DFT results

compound, system, method, remark, harmonic vibrational frequency (intensity-weighted average) [1/cm]
Q³ α-cristobalite SiO2(101) surface (4.9 SiOH nm⁻²), "band of the Si-O stretch of OH bonded to Si (mixed with the bend of OH bonded to Si; motion of the slab's own bonds; 5 modes per cell) at the reacting site before the step O-H* + Hf(OEt)4 → O-Hf(OEt)3* + EtOH, 1.6 nm² surface cell", rev-vdW-DF2, such values missed their lab check in r2SCAN+rVV10, 894